DFT results

With r2SCAN, we obtain for Ru_Cu at the (111) intrinsic stacking fault in Cu in Fm-3m (remark: this method missed its lab check) a change in fault energy per 1% of sites, estimated for a dilute random solid solution of 1.5 mJ/m².